Simulation summary

r2SCAN run on amorphous InGaZnO₄, H atom (neighbours Zn at 1.75 Å (which has 3 O), In at 1.87 Å (4 O); nearest O at 2.76 and 2.76 Å; H at 2.13 Å) at an O vacancy holding two H (charge +1; as two H on metals; the missing O was bonded to 2 In, 1 Ga and 1 Zn; nearest metals In at 2.1 Å, Zn at 2.2 Å, Ga at 2.3 Å, In at 2.7 Å and Zn at 3.1 Å) (remark: a learned potential made the glass; the structure isn't a minimum in HSE06; this form is never the stable one in HSE06) finished: integrated s spin density within the atom's PAW sphere = 0.015 electrons